* MoWSi4 (Cmme), biaxially strained by +2% in the (010) plane, cell otherwise fixed: PBEsol avg. NN distance rNN 2.594 Å, minimum first-shell coordination distance d_min of W 2.624 Å, maximum distance from W to its first-shell neighbors 2.651 Å
* AgAlPt3O8 (R3m), +2% biaxial strain in the (0001) plane, other dimensions held: PBEsol avg. NN distance rNN 2.017 Å, minimum first-shell coordination distance d_min of Al 1.973 Å, maximum distance from Al to its first-shell neighbors 2.207 Å